Computed values

Q: What does r2SCAN give for InB4N2P3 (R3m)?
A: The calculated energy band gap is 0.0 eV.

In experiments on ZnS (phase not stated), the band gap is 3.54 eV (bulk).
Task: estimate the r²SCAN0+SOC result for zinc sulphide (ZnS) (Cmcm, orthorhombic).
Answer: calculated energy band gap 2.2 eV

Task: estimate the HSE06 result for LiYTi2O6 (R3) (+1% uniaxial strain along [11-20]).
Answer: calculated energy band gap 4.8 eV

Task: estimate the r2SCAN result for Na2AuBi (Cmcm).
Answer: calculated energy band gap 0.6 eV

Task: estimate the B3PW91 result for the titanium platinum nickel silicide Ti3Pt2NiSi3 (P3m1, trigonal) (under uniaxial strain of +2% in the [11-20] direction).
Answer: calculated energy band gap 1.7 eV

Q: What does PBEsol+SOC give for Mn4AlC2As (P-6m2) (spins ferromagnetic)?
A: The calculated energy band gap is 0.0 eV.

In experiments on Li2ZnGeS4 (β, monoclinic, Pc), the band gap is 3.49 eV.
Q: What does CAM-B3LYP give for Li2ZnGeS4 (Pmn21, orthorhombic)?
A: The calculated energy band gap is 6.3 eV.

Task: estimate the PBEsol result for the Ag-Zn-Ga compound Ag6ZnGa (P-6m2, hexagonal) (at 9 gigapascals).
Answer: calculated energy band gap 0.0 eV